DFT results

* TaWMoN3 in P3m1, #156: SevenNet-0 (machine-learned potential) heat of formation -0.54 eV atom⁻¹